Simulation summary

NiFeB₂ (#13)
functional: PBEsol
E_form: -0.39 eV atom⁻¹

Ba4MgZnAs4 (I222), -1.5% biaxial strain in the (001) plane
functional: PBE
mean atomic volume: 31.4 Å³/atom

NbSiBi (#129)
functional: r2SCAN
lowest Γ-point phonon frequency excluding acoustic modes (imaginary reported as negative): 81.68 cm^-1

GaCoMn₂N (#123)
functional: PBEsol
net magnetization: 0.53 μB per atom

Sn₂SbNbO₆ (#25)
functional: rev-vdW-DF2
mean atomic volume: 16.0 Å³/atom

GeHf₂O₆ (#21), under biaxial strain of -2% in the (100) plane
functional: CHGNet 0.3.0 (machine-learned potential)
E_strain: 2.831 meV per atom
mean in-plane normal stress in the tension-positive convention: -0.927 GPa

RhRu (#166)
functional: SCAN
D(E) averaged from about 0.2 eV below to about 0.2 eV above E_F: 0.947 states/eV per atom
Fermi-surface average of v_F: 6.557 10⁵ m/s

In₅BP₆ (#8)
functional: LDA
mean atomic volume: 22.0 Å³/atom